First-principles data

Pd9Au2Hg2InSb2 [P4mm], (001) slab / RPBE / adsorption energy of OOH by RPBE: 4.15 eV
Pt8Ag14F [R-3m], (0001) slab / RPBE / adsorption energy of OOH by RPBE: 4.54 eV
Bi5NiPd10Te7 [P3m1], (0001) slab / RPBE / adsorption energy of OOH by RPBE: 4.29 eV
Ga3GeS4 [P3m1], (0001) slab, slab: large / RPBE / adsorption energy of OOH by RPBE: 4.73 eV